DFT results

| Crystal | Symmetry | Method | Average Na Bader charge [e] | Average Pu Bader charge [e] | Average F Bader charge [e] |
|---|---|---|---|---|---|
| F8 Na3 Pu2 | No. 65 | r²SCAN+U | 0.90 | 2.02 | -0.84 |